Simulation summary

[DFT (LDA)] Al5NAs4 (space group Cm), (010) surface plane, 5.8 Å slab: calculated Eg^dir = 0.549 eV
[DFT-HSE06] Co2La (space group P6/mmm), (11-20) surface plane, 9.7 Å slab (remark: doubtful): work function Φ = 2.93 eV